| Compound | Symmetry | System | Functional | Remark | Result |
|---|---|---|---|---|---|
| ordered Ge2.5Si0.5N4 | I-4 | - | DFT (LDA) | - | lowest Γ-point phonon frequency excluding acoustic modes (imaginary reported as negative) 156.9 cm^-1; mean high-frequency relative permittivity 5.403; static refractive index n(0) averaged over directions 2.324; birefringence Δn (ne − no) -0.003 |
| ordered In0.75Ga0.25H3 | R-3m | - | DFT-PBEsol | - | lowest Γ-point phonon frequency excluding acoustic modes (imaginary reported as negative) 41.88 cm^-1 |
| InLiO | P4/mmm | +1.6% (110) biaxial strain, out-of-plane dimension fixed | PET-MAD-S 1.6 (machine-learned potential) | - | lowest Γ-point phonon frequency excluding acoustic modes (imaginary reported as negative) 139.3 cm^-1 |
| spinel Co3O4 | - | ε_biax = +3% in the (001) plane | DFT-PBE | doubtful | lowest Γ-point phonon frequency excluding acoustic modes (imaginary reported as negative) 125.4 cm^-1 |
| ordered W0.5Mo0.5N | Pmm2 | [010] axis strained uniaxially by +0.75% | DFT-PBEsol | - | lowest Γ-point phonon frequency excluding acoustic modes (imaginary reported as negative) 101.1 cm^-1 |
| zinc-blende ZnSe | F-43m | ε_biax = +3% in the (001) plane | MACE-MPA-0 (machine-learned potential) | - | lowest Γ-point phonon frequency excluding acoustic modes (imaginary reported as negative) 178.8 cm^-1 |
| SiS2 | P21/c | ε_biax = +1.5% in the (100) plane | PET-OMAD-S+D3(BJ) (machine-learned potential) | - | lowest Γ-point phonon frequency excluding acoustic modes (imaginary reported as negative) 79.61 cm^-1 |
| Ag2CaNI | P4/mmm | - | DFT-PBE | - | lowest Γ-point phonon frequency excluding acoustic modes (imaginary reported as negative) 51.21 cm^-1 |
| CdSiNSb | P3m1 | ε = +1.5% along [1-100], all other strain components zero | DFT-PBE | - | lowest Γ-point phonon frequency excluding acoustic modes (imaginary reported as negative) 65.39 cm^-1 |
| NiCuAl2 | P4/mmm | +1% uniaxial strain along [001] | PET-OMat-S (machine-learned potential) | - | lowest Γ-point phonon frequency excluding acoustic modes (imaginary reported as negative) 143.9 cm^-1 |
| CuAl3 | C2/m | [100] axis strained uniaxially by +1.2% | DFT-PBEsol | - | lowest Γ-point phonon frequency excluding acoustic modes (imaginary reported as negative) 97.05 cm^-1 |
| ordered AlP0.25Sb0.5As0.25 | Pmm2 | pressurized to 8 GPa | DFT-PBEsol | - | lowest Γ-point phonon frequency excluding acoustic modes (imaginary reported as negative) 47.95 cm^-1 |
| GaB4N4P | R3m | - | PET-OMat-S (machine-learned potential) | - | lowest Γ-point phonon frequency excluding acoustic modes (imaginary reported as negative) 150.0 cm^-1 |
| Ta2Ir3Pt3B2 | P4mm | - | MACE-MPA-0 (machine-learned potential) | - | lowest Γ-point phonon frequency excluding acoustic modes (imaginary reported as negative) -55.12 cm^-1 |
| ordered Hf0.8Zr0.2N | R-3m | - | MACE-MPA-0 (machine-learned potential) | - | lowest Γ-point phonon frequency excluding acoustic modes (imaginary reported as negative) 69.71 cm^-1 |
| BeCdNCl | P3m1 | pressurized to 20 GPa | PET-OMAD-S (machine-learned potential) | - | lowest Γ-point phonon frequency excluding acoustic modes (imaginary reported as negative) 110.6 cm^-1 |
| GeSi5 | Imm2 | - | DFT (LDA) | - | lowest Γ-point phonon frequency excluding acoustic modes (imaginary reported as negative) 118.8 cm^-1 |
| ordered LiCl0.5Br0.5 | P3m1 | +2% (0001) biaxial strain, out-of-plane dimension fixed | revPBE+D3(BJ) | - | lowest Γ-point phonon frequency excluding acoustic modes (imaginary reported as negative) 59.75 cm^-1; mean high-frequency relative permittivity 2.606 |
| Nb2S5 | P2/m | - | DFT-PBE | - | lowest Γ-point phonon frequency excluding acoustic modes (imaginary reported as negative) -140.6 cm^-1 |
| WMoO6 | Pmm2 | - | SevenNet-0 (machine-learned potential) | - | lowest Γ-point phonon frequency excluding acoustic modes (imaginary reported as negative) -189.4 cm^-1 |
| SiGe | Pmna | -3% biaxial strain in the (001) plane, other dimensions held | DFT-PBEsol | - | lowest Γ-point phonon frequency excluding acoustic modes (imaginary reported as negative) 60.00 cm^-1 |
| TaW6Mo | P2/m | - | EAM (force field) | - | lowest Γ-point phonon frequency excluding acoustic modes (imaginary reported as negative) 78.25 cm^-1 |
| TiSi | Cmmm | - | RPBE | - | lowest Γ-point phonon frequency excluding acoustic modes (imaginary reported as negative) 127.0 cm^-1 |
| Cd2STe | P3m1 | +3% biaxial strain in the (0001) plane | PET-OMat-S (machine-learned potential) | - | lowest Γ-point phonon frequency excluding acoustic modes (imaginary reported as negative) 34.66 cm^-1 |
| ordered Ba0.5Ca0.5HfO3 | P4/mmm | lattice fixed to that of BaPbHf2O6 | DFT-PBE | - | lowest Γ-point phonon frequency excluding acoustic modes (imaginary reported as negative) -128.6 cm^-1 |
| ordered HfSn0.5Si0.5O4 | I-4m2 | - | DFT-PBEsol | - | lowest Γ-point phonon frequency excluding acoustic modes (imaginary reported as negative) 48.01 cm^-1; mean high-frequency relative permittivity 4.344; static refractive index n(0) averaged over directions 2.084; birefringence Δn (ne − no) 0.131 |
| InAl2P2Sb | P3m1 | - | DFT-PBEsol | - | lowest Γ-point phonon frequency excluding acoustic modes (imaginary reported as negative) 45.61 cm^-1 |
| Li3Pb | Fm-3m | - | revPBE+D3(BJ) | - | lowest Γ-point phonon frequency excluding acoustic modes (imaginary reported as negative) 234.4 cm^-1 |
| GaSe | - | 2D sheet, strained +4% along both in-plane axes | MACE-MPA-0 (machine-learned potential) | - | lowest Γ-point phonon frequency excluding acoustic modes (imaginary reported as negative) 51.66 cm^-1 |
| WSSe | - | sheet | Stillinger-Weber (force field) | - | lowest Γ-point phonon frequency excluding acoustic modes (imaginary reported as negative) 201.3 cm^-1 |
| 1T-TiSe2 | P-3m1 | ε_biax = -0.8% in the (0001) plane | DFT (LDA) | - | lowest Γ-point phonon frequency excluding acoustic modes (imaginary reported as negative) 144.3 cm^-1 |
| LiPd2Zn | Fm-3m | - | PET-OMAD-S (machine-learned potential) | - | lowest Γ-point phonon frequency excluding acoustic modes (imaginary reported as negative) 151.1 cm^-1 |